Calculated properties

| Compound | Case | Functional | Length of the new C-C bond in the product [Å] | Length of the new Cl-Si bond in the product [Å] |
|---|---|---|---|---|
| H-precovered 4H-SiC(0001) surface with bilayer steps, bare only where the reaction needs open sites | reaction CH3Cl(g) → CH3* + Cl* (dissociative adsorption; CH3 goes to the C atom and Cl to the Si atom) at an atom of a step's edge and a top atom bonded to it (bare C and bare Si), 2.62 nm² cell | r2SCAN+rVV10 | 1.57 | 2.08 |